tetragonal InAuY$_2$ (space group P4/mmm, tetragonal); AM05; density of states within about 0.2 eV of the Fermi level: 0.622 states/eV per atom
cubic SnPtZnLi (space group F-43m, cubic); DFT-PBEsol; density of states within about 0.2 eV of the Fermi level: 0.262 states/eV per atom; mean Fermi velocity: 9.858 10⁵ m/s; shear modulus (Hill average): 29.27 GPa; Young's modulus (Hill average): 80.60 GPa; elastic constant C11: 121.4 GPa; elastic constant C12: 103.0 GPa
tetragonal CoZr$_2$ (space group I4/mcm, tetragonal); v2-sregTM; density of states within about 0.2 eV of the Fermi level: 1.118 states/eV per atom
trigonal Cd$_2$B (space group P-3m1, trigonal); DFT-PBEsol; density of states within about 0.2 eV of the Fermi level: 0.318 states/eV per atom
NbPtSi2 (space group P4/nmm), on the lattice of NbNiSi2; HSE12s; density of states within about 0.2 eV of the Fermi level: 0.375 states/eV per atom
trigonal PtCoCaO$_6$ (space group P312, trigonal); optB88-vdW; density of states within about 0.2 eV of the Fermi level: 0.587 states/eV per atom; spin polarisation near the Fermi level: -47.80 %; largest spin moment on one atom: 0.922 μB
tetragonal Pt$_2$NiV (space group P4/mmm, tetragonal); WC; density of states within about 0.2 eV of the Fermi level: 1.036 states/eV per atom; mean Fermi velocity: 2.323 10⁵ m/s; spin polarisation near the Fermi level: 82.16 %; largest spin moment on one atom: 1.165 μB
1T-TiTe2 (space group P-3m1); optB86b-vdW; density of states within about 0.2 eV of the Fermi level: 0.500 states/eV per atom; mean Fermi velocity: 4.128 10⁵ m/s
η-Sn$_4$Au (space group Ccce, orthorhombic), -0.8% [001] uniaxial strain; MS0; density of states within about 0.2 eV of the Fermi level: 0.422 states/eV per atom
hexagonal MoP; DFT (LDA); density of states within about 0.2 eV of the Fermi level: 0.381 states/eV per atom; mean Fermi velocity: 6.347 10⁵ m/s
cubic Ag$_5$Sr (space group F-43m, cubic); OFR2; density of states within about 0.2 eV of the Fermi level: 0.490 states/eV per atom
tetragonal IrLaP (space group I4$_1$md, tetragonal); vdW-DF-cx; density of states within about 0.2 eV of the Fermi level: 0.606 states/eV per atom
tetragonal VW$_2$Al$_3$ (space group P4/mmm, tetragonal), at the lattice parameters of Ta$_3$W$_2$V; DFT-PBEsol; density of states within about 0.2 eV of the Fermi level: 1.340 states/eV per atom; spin polarisation near the Fermi level: 10.85 %; largest spin moment on one atom: 1.462 μB
tetragonal InPt$_2$Mg (space group I4/mmm, tetragonal); vdW-DF3-opt1; density of states within about 0.2 eV of the Fermi level: 0.251 states/eV per atom; mean Fermi velocity: 9.896 10⁵ m/s
Zr3Ru (space group Immm); optB86b-vdW; density of states within about 0.2 eV of the Fermi level: 0.996 states/eV per atom; mean Fermi velocity: 3.470 10⁵ m/s
gamma-CuTi-type AgTi, +2.4% strain along [110], no Poisson relaxation; DFT-HSE06; density of states within about 0.2 eV of the Fermi level: 0.312 states/eV per atom; mean Fermi velocity: 4.222 10⁵ m/s; energy relative to the unstrained cell: 4.047 meV/atom; uniaxial stress, positive in tension: 3.232 GPa